Calculations on Pd₄GeP (No. 62) with r²SCAN yield a theoretical density of 9.99 g/cm3, an energy relative to competing phases of 30 meV per atom, an atomisation energy per atom of 4.43 eV per atom and a DOS at the Fermi level of 0.29 per eV per atom.

Calculations on Pd₄Y₄Lu₃ (No. 127) with r²SCAN yield a theoretical density of 8.15 g/cm3, an energy relative to competing phases of 58 meV per atom, an atomisation energy per atom of 4.81 eV per atom and a DOS at the Fermi level of 0.95 per eV per atom.

With r²SCAN, we obtain for hexagonal NiCoP (No. 189) a theoretical density of 7.81 g/cm3, an energy relative to competing phases of -20 meV per atom, an atomisation energy per atom of 4.76 eV per atom and a DOS at the Fermi level of 0.28 per eV per atom.

Calculations on ScWN3 (C2/c) with MS2 yield a theoretical density of 6.45 g/cm3.

Calculations on HgZn3Si12P3 (P-31m) with r2SCAN+rVV10 yield a theoretical density of 3.35 g/cm3, an energy relative to competing phases of 72 meV per atom and an atomisation energy per atom of 3.96 eV per atom.

With GGA-PBEsol, we obtain for AuTa₃C₂Sb (No. 11) a theoretical density of 14.10 g/cm3, an energy relative to competing phases of 24 meV per atom and a DOS at the Fermi level of 0.51 per eV per atom.

Calculations on Tl₃Pd₁₃ (No. 25) with r²SCAN yield a theoretical density of 12.82 g/cm3, an energy relative to competing phases of 33 meV per atom, an atomisation energy per atom of 3.88 eV per atom and a DOS at the Fermi level of 0.83 per eV per atom.

Calculations on InPF₆ (No. 148) with r²SCAN yield a theoretical density of 3.74 g/cm3, an energy relative to competing phases of 31 meV per atom and an atomisation energy per atom of 4.01 eV per atom.

Calculations on Be₃Ac₄O₉ (No. 155) with r²SCAN yield a theoretical density of 8.02 g/cm3, an energy relative to competing phases of 47 meV per atom and an atomisation energy per atom of 6.51 eV per atom.

With r²SCAN, we obtain for Al₇Cu₁₆Y₆ (No. 225) a theoretical density of 6.25 g/cm3, an energy relative to competing phases of -4 meV per atom, an atomisation energy per atom of 4.26 eV per atom and a DOS at the Fermi level of 0.43 per eV per atom.

With r2SCAN+rVV10, we obtain for Ag4HgGe2S7 (Cc) a theoretical density of 5.36 g/cm3, an energy relative to competing phases of 4 meV per atom and an atomisation energy per atom of 3.36 eV per atom. In experiments on Ag4HgGe2S7 (Cc), the density is 5.321 g/cm³ (monoclinic, X-ray density).

With r²SCAN, we obtain for TiMnAl (Cmcm) a theoretical density of 4.68 g/cm3, an energy relative to competing phases of 35 meV per atom, an atomisation energy per atom of 4.16 eV per atom and a DOS at the Fermi level of 0.87 per eV per atom.

With r²SCAN, we obtain for Al₃La₂CaO₉ (No. 165) a theoretical density of 5.62 g/cm3, an energy relative to competing phases of 41 meV per atom, an atomisation energy per atom of 6.45 eV per atom and a DOS at the Fermi level of 0.33 per eV per atom.

With r²SCAN, we obtain for MoScGe (No. 62) a theoretical density of 6.77 g/cm3, an energy relative to competing phases of -5 meV per atom, an atomisation energy per atom of 5.12 eV per atom and a DOS at the Fermi level of 0.45 per eV per atom.

With r2SCAN+rVV10, we obtain for RbSbS₃ (No. 57) a theoretical density of 3.31 g/cm3, an energy relative to competing phases of 100 meV per atom and an atomisation energy per atom of 3.17 eV per atom.

Calculations on ordered Sn₀.₁Ge₀.₉ (No. 13) with r2SCAN+rVV10 yield a theoretical density of 5.41 g/cm3, an energy relative to competing phases of 20 meV per atom and an atomisation energy per atom of 3.98 eV per atom.

With r²SCAN, we obtain for PtPr₂S₅ (No. 55) a theoretical density of 6.21 g/cm3 and an energy relative to competing phases of 22 meV per atom.

Calculations on CoFe₂ (No. 164) with r²SCAN yield a theoretical density of 8.23 g/cm3, an energy relative to competing phases of -1 meV per atom, an atomisation energy per atom of 4.85 eV per atom and a DOS at the Fermi level of 0.27 per eV per atom.

With r2SCAN+rVV10, we obtain for PdSe2O5 (C2/c) a theoretical density of 4.98 g/cm3, an energy relative to competing phases of -9 meV per atom and an atomisation energy per atom of 3.74 eV per atom.

Calculations on UB6O12 (P21/c) with r²SCAN yield a theoretical density of 2.41 g/cm3, an energy relative to competing phases of 33 meV per atom and an atomisation energy per atom of 6.70 eV per atom.

With r²SCAN, we obtain for Ba2CeThO6 (P21/c) a theoretical density of 6.96 g/cm3, an energy relative to competing phases of 8 meV per atom and an atomisation energy per atom of 6.63 eV per atom.

With HSEsol, we obtain for Sn₁₄Te₁₃S (No. 146) a theoretical density of 6.42 g/cm3 and an energy relative to competing phases of 15 meV per atom.

With r²SCAN, we obtain for Zr36Cd15In3N19 (P3m1) a theoretical density of 7.31 g/cm3, an energy relative to competing phases of 41 meV per atom, an atomisation energy per atom of 5.47 eV per atom and a DOS at the Fermi level of 0.35 per eV per atom.

Calculations on W₁₃AgTe₄Se₂₂ (No. 146) with r2SCAN+rVV10 yield a theoretical density of 8.54 g/cm3, an energy relative to competing phases of 82 meV per atom, an atomisation energy per atom of 4.99 eV per atom and a DOS at the Fermi level of 0.22 per eV per atom.